TASK predicts that H_i near the Si3N4/Al0.25Ga0.75N interfaces (polar faces of Al0.25Ga0.75N) (Al0.25Ga0.75N side of interface 2, 5.8 Å in, N face (000-1) against Si3N4, bonds to 1 N when q = +1, to 3 Al when q = -1) (remark: one site in one model; shallow levels aren't counted; its depth differs with its charge) has a stable charge state at the VBM of Al0.25Ga0.75N of 1 e and a most stable defect charge when the Fermi energy is at the bottom of the Al0.25Ga0.75N conduction band of -1 e. TASK predicts that a near-interface N dangling bond back-bonded to three Al atoms in Al2O3/Al0.25Ga0.75N(0001) (1.3 Å deep in Al0.25Ga0.75N, interface 2, N-face (000-1) Al0.25Ga0.75N/Al2O3) (remark: one site in one model; shallow levels aren't counted) has a stable charge state at the VBM of Al0.25Ga0.75N of 1 e and a most stable defect charge when the Fermi energy is at the bottom of the Al0.25Ga0.75N conduction band of -1 e.